{"compound": "Ru3Rh2Al5", "space_group": "P2/m, #10", "method": "BEEF-vdW", "formation energy [eV/atom]": -0.87}
{"compound": "RhGaS", "space_group": "Pmn21, #31", "method": "RPA@r2SCAN", "formation energy [eV/atom]": -0.60}
{"compound": "MgYZn2Ga", "space_group": "I-4m2, #119", "method": "PET-OMat-S (machine-learned potential)", "lowest optical phonon at the zone centre (negative if imaginary) [cm⁻¹]": 86.31}
{"compound": "SrTaP2O8", "space_group": "C2/m", "system": "-1% biaxial strain in the (001) plane", "method": "DFT-LDA", "density of states within about 0.4 eV of the Fermi level [states/eV per atom]": 0.431}
{"compound": "Pt4AgTiCu4", "space_group": "Pmmm", "system": "at 5 GPa", "method": "DFT-LDA", "density of states within about 0.2 eV of the Fermi level [states/eV per atom]": 0.505}
{"compound": "CaAg2SeTe", "space_group": "P3m1", "method": "DFT (PBEsol)", "elastic constant C13 [GPa]": 39.04, "elastic constant C33 [GPa]": 81.27, "elastic constant C44 [GPa]": 19.37, "Poisson's ratio (Hill average)": 0.338, "longitudinal speed of sound in a polycrystal [km/s]": 3.587, "transverse speed of sound in a polycrystal [km/s]": 1.775}
{"compound": "ordered Sn0.5Ge0.5O2", "space_group": "Pmn21, #31", "method": "PET-OMat-S (machine-learned potential)", "volume [Å³/atom]": 11.2}
{"compound": "LuScZnIn", "space_group": "I4/mmm, #139", "system": "under biaxial strain of +1.5% in the (110) plane", "method": "HSE06 hybrid DFT", "computed band gap [eV]": 0.00}